Computed values

At the transition-state theory on rev-vdW-DF2//r2SCAN+rVV10 (no better than guessing on published processes) level, the initial uptake of trichloro(cyclopentadienyl)hafnium with no inhibitor on bare C54-TiSi2(001) versus amorphous SiO2 with 4.1 OH per nm² (precursor at 10 Pa) (remark: this method missed its lab check on sticking probabilities; first steps on ideal surfaces, not a film's selectivity; one patch of a glass that a learned potential made; the slab has a lower form; this approach missed its lab check on selectivity; uptake on SiO2 may be too low; uptake on TiSi2(001) may be too high) shows a lg of the uptake rate on TiSi2(001) relative to that on SiO2, at 150 °C of 2.3, a lg of the uptake rate on TiSi2(001) relative to that on SiO2, at 250 °C of 3.1 and a lg of the uptake rate on TiSi2(001) relative to that on SiO2, at 350 °C of 3.6.